First-principles data

crystal  space group  method  average longitudinal optical (LO) phonon energy [meV]
aluminum vanadate  C2/m  DFT (r2SCAN)  87
BeGeN₂  Pna2₁  DFT (r2SCAN)  107
PdNa₂C₂  P-3m1  DFT (r2SCAN)  23
HoCsS₂  R-3m  r2SCAN+rVV10 and r2SCAN  33
CdCu₂SiS₄  I-42m  DFT (r2SCAN)  32
beta-potassium ditelluride  P6₃/mmc  r2SCAN+rVV10 and r2SCAN  16
Bi₄Ni₄Zr₃  I-42m  DFT (r2SCAN)  28
MgSrBaSb₂  Cmc2₁  r2SCAN+rVV10 and r2SCAN  18
AsS₂  C2  r2SCAN+rVV10 and r2SCAN  30
rubidium chromate  Pnma  DFT (r2SCAN)  27
WZrCu₆S₈  F-43m  DFT (r2SCAN)  36
ZnGeN2  P21/c  DFT (r2SCAN)  77